First-principles data

Task: estimate the r²SCAN+rVV10 result for tetraisopropoxohafnium adsorbed on bare Mo(110) slab (slab cell with a surface area of 1.54 nm²).
Answer: change in the cell's dipole moment on adsorption (positive if its positive end points outward) 1.14 e Å, change in work function on adsorption -1.37 eV, zero-point correction to the adsorption energy -0.05 eV and harmonic entropy of adsorption (250 °C, 1 bar) -282 J/(mol K)

Task: estimate the r²SCAN+rVV10 result for tetraisopropoxohafnium adsorbed on amorphous Si3N4 with surface densities of 4.3 NH2 and 4.3 NH per nm² (slab cell with a surface area of 2.33 nm²) (remark: one patch of a glass that a learned potential made; the slab has a lower form).
Answer: change in the cell's dipole moment on adsorption (positive if its positive end points outward) 0.08 e Å, zero-point correction to the adsorption energy 0.11 eV and harmonic entropy of adsorption (250 °C, 1 bar) -299 J/(mol K)

Task: estimate the r²SCAN+rVV10 result for HfI4 adsorbed on amorphous Ta2O5 film surface with an areal OH density of 4.7/nm² (slab cell with a surface area of 1.27 nm²) (remark: includes a surface proton's move; one patch of a glass that a learned potential made; the slab has a lower form).
Answer: change in the cell's dipole moment on adsorption (positive if its positive end points outward) -1.11 e Å, zero-point correction to the adsorption energy 0.03 eV and harmonic entropy of adsorption (250 °C, 1 bar) -196 J/(mol K)

Task: estimate the r²SCAN+rVV10 result for MoO2Br2 adsorbed on bare Ru(0001) slab (slab cell with a surface area of 1.01 nm²) (remark: the adsorbed molecule has a nearly broken bond).
Answer: change in the cell's dipole moment on adsorption (positive if its positive end points outward) 0.15 e Å, change in work function on adsorption -0.32 eV, zero-point correction to the adsorption energy 0.00 eV and harmonic entropy of adsorption (250 °C, 1 bar) -194 J/(mol K)

Task: estimate the r²SCAN+rVV10 result for H2 adsorbed on a full inhibitor layer of bis(dimethylamino)dimethylsilane (bound by SiMe2(NMe2)2 → SiC4H12N* + C2H6N*; 1.1 per nm²) on bare TiN(100) (1.78 nm² cell).
Answer: change in the cell's dipole moment on adsorption (positive if its positive end points outward) 0.00 e Å, change in work function on adsorption 0.00 eV, zero-point correction to the adsorption energy 0.14 eV and harmonic entropy of adsorption (250 °C, 1 bar) -117 J/(mol K)

Q: What does r²SCAN+rVV10 give for HfCl4 adsorbed on dried a-SiO2 with strained, exposed Si sites and 1.4 free OH/nm² (slab cell with a surface area of 1.45 nm²) (remark: one patch of a glass that a learned potential made; the slab has a lower form)?
A: The change in the cell's dipole moment on adsorption (positive if its positive end points outward) is -0.17 e Å and the zero-point correction to the adsorption energy is 0.04 eV.

Task: estimate the r²SCAN+rVV10 result for H2 adsorbed on a full inhibitor layer of (diethylamino)trimethylsilane (bound by SiMe3(NEt2) + H* → SiC3H9* + C4H11N; 2.7 per nm²) on amorphous Al2O3 film surface with an areal OH density of 7.2/nm² (slab cell with a surface area of 1.11 nm²) (remark: one patch of a glass that a learned potential made; the slab has a lower form).
Answer: change in the cell's dipole moment on adsorption (positive if its positive end points outward) -0.01 e Å, zero-point correction to the adsorption energy 0.05 eV and harmonic entropy of adsorption (250 °C, 1 bar) -73 J/(mol K)

Q: What does r²SCAN+rVV10 give for bis(ethylbenzene)molybdenum adsorbed on bare W(110) (1.13 nm² cell) (remark: a lower, reacted state exists; crowded by its periodic images; the adsorbed molecule has a nearly broken bond)?
A: The change in the cell's dipole moment on adsorption (positive if its positive end points outward) is 1.14 e Å, the change in work function on adsorption is -1.83 eV, the zero-point correction to the adsorption energy is -0.21 eV and the harmonic entropy of adsorption (250 °C, 1 bar) is -193 J/(mol K).